Simulation summary

Q: What does RPBE on rescaled r2SCAN geometries give for a free-standing (10$\bar{1}$0) slab, 0.7 nm thick, of Ru [P6$_3$/mmc] (6-layer slab, Ru-terminated on both sides with an as-cut outer interlayer spacing of 0.78 Å, ordered H adlayer on the top surface at 8.7 atoms/nm²) (remark: not checked against measurements)?
A: The adsorption energy per H atom (against ½ H2, negative if bound, without zero-point energy) is -0.48 eV.

Task: estimate the PBEsol on rescaled r2SCAN geometries result for a free-standing 0.68 nm thick (110) film of WSi2 [I4/mmm] (3 atomic layers, with 5.6 H atoms/nm² adsorbed in an ordered layer on the top face) (remark: not checked against measurements).
Answer: adsorption energy per H atom (against ½ H2, negative if bound, without zero-point energy) -0.41 eV

Task: estimate the PBEsol on rescaled r2SCAN geometries result for a free-standing (110) slab, 0.67 nm thick, of W [Im$\bar{3}$m] (thickness: 3 atomic layers, adsorbate: H (ordered, top side only), coverage: 7 atoms/nm²) (remark: not checked against measurements).
Answer: adsorption energy per H atom (against ½ H2, negative if bound, without zero-point energy) -0.95 eV